ordered Sn0.5Si0.5S0.5Se1.5 (P3m1) by PBE+D3(BJ) → mean electron mass 0.35 electron masses
Ga2AsCl (P-6m2) by rev-vdW-DF2 → density 4.108 g/cm³, mean distance to the nearest neighbour 2.550 Å, lattice constant a 3.475 Å, lattice constant c 19.31 Å, mean distance from the As site to its 3 nearest neighbours 2.555 Å
CsCl-type RhAl by PET-MAD-S 1.6 (machine-learned potential) → volume 13.2 Å³ per atom
Hf3Zr2N5 (R-3m), +2% uniaxial strain along [1-100] by DFT-PBEsol → density of states within about 0.2 eV of the Fermi level 0.322 states/eV per atom, energy relative to the unstrained cell 5.017 meV/atom, uniaxial stress, positive in tension 7.124 GPa